DFT results

Q: What does r2SCAN meta-GGA give for a (1 1 0)-oriented Ti₂CO surface (No. 141) (7.5 Å thick)?
A: The density of states N(E) averaged over approximately E_F ± 0.2 eV is 0.448 states/eV per atom.

Q: What does DFT-LDA give for a (001)-oriented slab of Pt₂Cu (slab thickness of about 11 Å)?
A: The density of states N(E) averaged over approximately E_F ± 0.2 eV is 1.445 states/eV per atom.

Q: What does HSE06 hybrid DFT give for a (1 1 0)-oriented Mg₃Y₂ surface (No. 123) (5.3 Å thick)?
A: The density of states N(E) averaged over approximately E_F ± 0.2 eV is 0.674 states/eV per atom.

Q: What does r2SCAN meta-GGA give for the (100) surface of SrMgAu5 (I-4m2) (3.6 Å film) (remark: doubtful)?
A: The density of states N(E) averaged over approximately E_F ± 0.2 eV is 0.361 states/eV per atom.

Task: estimate the r2SCAN+SOC result for a (1 0 1)-oriented La₅Ga₄Al surface (No. 123) (14.6 Å thick).
Answer: density of states N(E) averaged over approximately E_F ± 0.2 eV 0.620 states/eV per atom

Q: What does r2SCAN-L give for a (101̄0)-oriented Sc₃CoGa₃Sn₂ surface (No. 189) (18.0 Å thick)?
A: The density of states N(E) averaged over approximately E_F ± 0.2 eV is 0.357 states/eV per atom.

Task: estimate the EV93 result for a (1 1 0)-oriented B2 OsAl surface (6.4 Å thick).
Answer: density of states N(E) averaged over approximately E_F ± 0.2 eV 0.963 states/eV per atom

Task: estimate the HISS+SOC result for a (11-20) film of BaSrPtSi (about 11 Å thick (on the ordered crystal's own axes), with Ca for the outermost Ba).
Answer: density of states N(E) averaged over approximately E_F ± 0.2 eV 0.566 states/eV per atom

Task: estimate the DFT (PBEsol) result for the (110) surface of Ti5In4 (I4/mmm) (21.4 Å film).
Answer: density of states N(E) averaged over approximately E_F ± 0.2 eV 1.020 states/eV per atom

Task: estimate the DFT (PBEsol) result for a (0 1 0)-oriented InBi surface (No. 59) (11.3 Å thick) (remark: doubtful).
Answer: density of states N(E) averaged over approximately E_F ± 0.2 eV 0.568 states/eV per atom

Task: estimate the DFT (PBEsol) result for Sc₃Ir₂Ni (No. 123).
Answer: density of states N(E) averaged over approximately E_F ± 0.2 eV 0.432 states/eV per atom, G_Hill 70.12 GPa, isotropic Young's modulus in the Voigt–Reuss–Hill (VRH) scheme 183.2 GPa, stiffness matrix element C11 250.9 GPa, stiffness matrix element C12 103.3 GPa and stiffness matrix element C13 118.1 GPa

Task: estimate the HSE06 hybrid DFT result for a (100)-oriented slab of CoCu₂Al₄ (slab thickness of about 12 Å, indexed in the ordered cell, Al atoms nearest the surface replaced with Mg).
Answer: density of states N(E) averaged over approximately E_F ± 0.2 eV 0.355 states/eV per atom

Task: estimate the r2SCAN meta-GGA result for a (112̄0)-oriented slab of BaGeAs (roughly 9 Å in thickness, outermost As sites occupied by P).
Answer: density of states N(E) averaged over approximately E_F ± 0.2 eV 0.332 states/eV per atom

Task: estimate the r2SCAN+D3(BJ)-ATM result for a (112̄0)-oriented Sn₃P₄ surface (No. 166) (10.2 Å thick).
Answer: density of states N(E) averaged over approximately E_F ± 0.2 eV 0.222 states/eV per atom

Task: estimate the r2SCAN meta-GGA result for a (001) film of SrIr4Ga2Ge4 (about 9 Å thick (on the ordered crystal's own axes)).
Answer: density of states N(E) averaged over approximately E_F ± 0.2 eV 0.372 states/eV per atom

Task: estimate the HSE06 hybrid DFT result for a (101̄0)-oriented Sc₂SiTe surface (No. 166) (4.5 Å thick).
Answer: density of states N(E) averaged over approximately E_F ± 0.2 eV 0.407 states/eV per atom

Task: estimate the HISS result for a (11-20) film of AgCu2 (about 8 Å thick ({211} on the underlying cubic axes), with Rh for the outermost Ag) (remark: doubtful).
Answer: density of states N(E) averaged over approximately E_F ± 0.2 eV 0.263 states/eV per atom

Task: estimate the r2SCAN meta-GGA result for a (1 1 0)-oriented FePt₂Zn surface (No. 123) (3.9 Å thick).
Answer: density of states N(E) averaged over approximately E_F ± 0.2 eV 0.719 states/eV per atom and largest local magnetic moment (spin contribution) 3.442 μB

Q: What does TM give for ScAuAgGa (No. 216)?
A: The density of states N(E) averaged over approximately E_F ± 0.2 eV is 0.367 states/eV per atom and the average band velocity magnitude at E_F is 6.412 10⁵ m/s.

Q: What does r2SCAN meta-GGA give for a (1 0 0)-oriented YNbAsO surface (No. 129) (3.9 Å thick)?
A: The density of states N(E) averaged over approximately E_F ± 0.2 eV is 0.535 states/eV per atom.

Q: What does HSE06 hybrid DFT give for PtPb₂ (No. 140)?
A: The density of states N(E) averaged over approximately E_F ± 0.2 eV is 0.418 states/eV per atom.

Task: estimate the rev-vdW-DF2 result for the (11-20) surface of Au2Sb (P63/mmc) (10.4 Å film) (remark: doubtful).
Answer: density of states N(E) averaged over approximately E_F ± 0.2 eV 0.539 states/eV per atom

Q: What does PBEsol+SOC give for a (1 0 0)-oriented BaAgSn surface (No. 129) (7.3 Å thick) (remark: doubtful)?
A: The density of states N(E) averaged over approximately E_F ± 0.2 eV is 0.812 states/eV per atom.

Task: estimate the r2SCAN meta-GGA result for a (1 1 0)-oriented Ba₂SrCa surface (No. 216) (16.6 Å thick) (remark: doubtful).
Answer: density of states N(E) averaged over approximately E_F ± 0.2 eV 1.463 states/eV per atom